Calculated properties

We ran HSE06 + spin-orbit coupling on the MgₓZn₁₋ₓO (x = 0.3125)/ZnO heterojunction on ZnO(0001) and found that its electron barrier from Mg₀.₃₁₂₅Zn₀.₆₈₇₅O into ZnO is -0.435 eV, its computed band gap Eg of Mg₀.₃₁₂₅Zn₀.₆₈₇₅O is 3.149 eV and its computed band gap Eg of ZnO is 2.472 eV.

We ran r²SCAN+rVV10 on Pm-3m LaPd3(111) on Pnnm FeP2(001) and found that its minimum distance across the interface d_min is 2.39 Å and its interface dipole is -1.54 eV.

When In0.125Ga0.875As/InP on InP(001) is calculated with HSE06 + spin-orbit coupling, the electron barrier from In₀.₁₂₅Ga₀.₈₇₅As into InP is 0.192 eV, the hole barrier from In₀.₁₂₅Ga₀.₈₇₅As into InP is 0.576 eV, the computed band gap Eg of In₀.₁₂₅Ga₀.₈₇₅As is 0.616 eV and the computed band gap Eg of InP is 1.384 eV.

When I4/mmm Pt₂Si(101) on a C2/c SrSiO₃(111̄) substrate is calculated with r²SCAN+rVV10 (remark: this method failed a lab check: work of separation), the work of separation is 0.63 J/m2.

When Pm3̄m HfIr₃(110) on a Pmc2₁ ScAlN₂(110) [wurtzite (10-10)] substrate is calculated with r²SCAN+rVV10 (remark: this method failed a lab check: work of separation), the work of separation is 3.13 J/m2.

We ran r²SCAN+rVV10 on P2₁/m HfSe₃(001) on a P2₁/c LaTaO₄(001) substrate and found that its work of separation is 0.37 J/m2, its minimum distance across the interface d_min is 3.29 Å and its interface dipole is 0.00 eV.

We ran r²SCAN+rVV10 on Pm3̄m Cu₃Au(111) on a P3̄m1 La₂O₂Se(0001) substrate and found that its minimum distance across the interface d_min is 2.05 Å and its interface dipole is 1.70 eV.

When bismuth impurity on the Si site at the C49 TiSi₂(131)/Si(111) interface (areal density 1.3 × 10¹⁴ cm⁻²) is calculated with HSE06 (remark: an idealized interface; the same calculation in r2SCAN failed its lab check), the change in n-type Schottky barrier height (doped − undoped) is -0.20 eV.